Calculated properties

| crystal | case | theory | remark | partial charge of the reacting O atom at the transition state from Bader analysis [e] | partial charge of the reacting H atom at the transition state from Bader analysis [e] | partial charge of the reacting Hf atom at the transition state from Bader analysis [e] | partial charge of the reacting C atom at the transition state from Bader analysis [e] |
|---|---|---|---|---|---|---|---|
| amorphous SiO2 film surface with an areal OH density of 4.1/nm² | reaction O-H* + HfCpCl3 → O-HfCl3* + CpH (HfCpCl3 = trichloro(cyclopentadienyl)hafnium) at a full inhibitor layer of bis(dimethylamino)dimethylsilane (bound by SiMe2(NMe2)2 + H* → SiC4H12N* + C2H7N; 2.1 per nm²), surface cell area 1.45 nm² | r2SCAN+rVV10 | an unconfirmed saddle; one patch of a glass that a learned potential made; the slab has a lower form | -1.49 | 0.45 | 2.46 | -0.19 |